Compound  Space group  Case  Method  Remark  Fermi contact coupling constant of ¹¹¹Cd [MHz]  b(¹¹¹Cd) [A∥ = a + 2b] [MHz]
wurtzite gallium mononitride  P6<sub>3</sub>mc  complex of a Cd dopant on a Ga site and interstitial Ga, charge +1, spin 1/2, about Cs symmetry, nucleus: Cd with 3 N at 2.05 to 2.21 Å and 1 Ga at 2.43 Å, part of the defect, 2.43 Å from the atom with the most spin  r2SCAN on HSE06 geometries  this charge is never the stable one; the isotropic part lacks core polarization  20.5  -11.8
4H-SiC  P63mc  Cd on Si's site, 4H polytype, charge +1, spin 3/2, on the hexagonal site of Si, about C3v symmetry, nucleus: Cd with 4 C at 2.17 to 2.18 Å, part of the defect, 2.17 Å from the atom with the most spin  DD-PBE0 on HSE06 geometries  the isotropic part lacks core polarization  294  -0.35
rock-salt magnesium monoxide  -  Cd dopant on a Mg site, charge +1, spin 1/2, about D2h symmetry, nucleus: Cd with 6 O at 2.14 to 2.22 Å, part of the defect, 2.14 Å from the atom with the most spin  r2SCAN on HSE06 geometries  the isotropic part lacks core polarization  336  57.1
corundum (aluminum(III) oxide)  -  Cd dopant on an Al site, charge +1, spin 1, about C3 symmetry, nucleus: Cd with 6 O at 2.04 to 2.15 Å, part of the defect, 2.15 Å from the atom with the most spin  HSE06  the isotropic part lacks core polarization  475  4.27